Simulation summary

Task: estimate the PBEsol ΔSCF on r²SCAN+rVV10 geometries result for a surface Ga atom (bonded to 5 O, and to C of the adsorbate; 1.6 Å below the adsorbate-free surface's top heavy atom) beside the adsorbed product of the step O-GaMe2* → O-Ga(CH2)* + CH4 (earlier: GaMe3 binds at O-H and loses Me as CH4) on β-phase Ga2O3 (010) facet with a hydroxyl layer of 5.8 terminally bound and 5.8 bridge-bonded OH per nm² (coverage 0.73 per nm²) (remark: its lab check passed, but had no case like this; its calibration, in a metal, may not carry over; the product may have lower forms).
Answer: Ga 2p3/2 BE (vs. E_vac of the adsorbate-free surface, one-point calibration to experiment) 1121.94 eV